Within r2SCAN, a tetragonal PrPO₄(100) slab [I4₁/amd] is found to have a γ_surf of 0.7 J/m².
Within r2SCAN, a monoclinic Sr₅YO₆(101̄) slab [C2/m] is found to have a γ_surf of 0.5 J/m².
Within r2SCAN+U+rVV10, a monoclinic Hf₂WO₆(111̄) slab [C2/m] is found to have a γ_surf of 1.4 J/m².
Within r2SCAN+rVV10, a monoclinic AgCuSnTe₃(100) slab [P2₁/m] (remark: perhaps lowered by a distortion) is found to have a γ_surf of 0.4 J/m².